DFT results

orthorhombic Sc2Se3 [Fddd] was studied in DFT (r2SCAN), where its temperature coefficient of the conduction band edge at 300 K (fixed lattice) equals -0.05 meV/K, its ZPR_c at fixed lattice constants equals -35 meV and its conduction band edge shift at 300 K (fixed lattice) equals -39 meV. Electrons in Ba3Ge6O9N4 [P3] was studied in r2SCAN+SOC, where its (S²σ/τ)_max at T = 300 K equals 2.6 ×10¹⁰ W/(m K² s), its (S²σ/τ)_max at T = 600 K equals 7.1 ×10¹⁰ W/(m K² s) and its (S²σ/τ)_max at T = 900 K equals 13 ×10¹⁰ W/(m K² s).